Calculated properties

Q: What does DFT-r2SCAN give for BaCuSi2O6 (I4/mmm)?
A: The electrons per atom (filled shells, Ba 5p) is 5.9, the band centre from the valence band top (filled shells, Ba 5p) is -11.35 eV, the electrons per atom (filled shells, Cu 3d) is 9.2, the band centre from the valence band top (filled shells, Cu 3d) is -2.25 eV, the electrons per atom (filled shells, Si 3p) is 0.9 and the band centre from the valence band top (filled shells, Si 3p) is -5.54 eV.

Task: estimate the DFT-r2SCAN result for Ti₆Ni₇Zn₁₆ (#225).
Answer: site moments (Ti) 0.74 μB

Q: What does DFT-r2SCAN give for TaCrMn₄ (#216)?
A: The permittivity at 633 nm (ε1) is 1.7 and the permittivity at 633 nm (ε2) is 26.

Q: What does DFT-r2SCAN give for LaPtAuSi₂ (#129)?
A: The electrons per atom (filled shells, La 5d) is 2.3, the band centre from the Fermi level (filled shells, La 5d) is -2.88 eV, the electrons per atom (filled shells, La 4f) is 0.2, the band centre from the Fermi level (filled shells, La 4f) is -2.16 eV, the electrons per atom (filled shells, Pt 5d) is 8.9 and the band centre from the Fermi level (filled shells, Pt 5d) is -4.53 eV.

Q: What does r²SCAN+rVV10 give for RbScPuBr6 (P-31c)?
A: The electron density of states mass is 7.3 m_e, the effective density of conduction states at 300 K is 5e+20 per cm³, the distance to the next conduction band of its spin is 0.00 eV, the distance to the conduction bottom of the other spin is 0.46 eV, the hole mass is 29 m_e and the hole density of states mass is 7.5 m_e.

Q: What does r²SCAN+rVV10 give for CsErNb6Br18 (P-31c)?
A: The electrons per atom (filled shells, Cs 5p) is 6.0, the band centre from the valence band top (filled shells, Cs 5p) is -8.93 eV, the electrons per atom (filled shells, Er 5d) is 1.7, the electrons per atom (filled shells, Nb 4d) is 4.0, the band centre from the valence band top (filled shells, Nb 4d) is -2.96 eV and the electrons per atom (filled shells, Br 4p) is 5.3.

Q: What does r²SCAN+rVV10 shifted to the HSE06 gap give for CuAuBr₄ (#15)?
A: The calculated onset above band gap is 0.20 eV, the onset of direct absorption at 10 per μm is 1.18 eV, the direct absorption at 589 nm is 17 per μm and the efficiency of an ideal solar cell 0.5 μm thick by direct absorption is 22.9 %.

Task: estimate the DFT-r2SCAN result for CaPdPtIn (F-43m).
Answer: colour CIELAB (L*) 83, colour CIELAB (a*) 4, colour CIELAB (b*) 17 and colour CIELAB (C*) 17

Q: What does DFT-r2SCAN give for La₆ScGe₂S₁₄ (#143)?
A: The volume is 24.0 Å³ per atom.

Task: estimate the r²SCAN+rVV10 result for TlBi₂Br₇ (#2).
Answer: nearest neighbours (Bi–Br) 2.73 Å and nearest neighbours (Tl–Br) 3.37 Å

Q: What does DFT-r2SCAN give for Na₅NbO₅ (#15)?
A: The energy above hull is 0.0 meV/atom, the cohesive energy is 4.51 eV/atom and the density is 3.13 g/cm³.

Task: estimate the DFT-r2SCAN result for LaYAg3 (Cmcm).
Answer: plasma frequency 3.51 eV, rms Fermi velocity 3.68 ×10⁵ m/s, resistivity times mean free path 15.7 ×10⁻¹⁶ Ω m², lowest plasma frequency 3.01 eV, highest plasma frequency 4.12 eV and resistivity times mean free path along best axis 11.7 ×10⁻¹⁶ Ω m²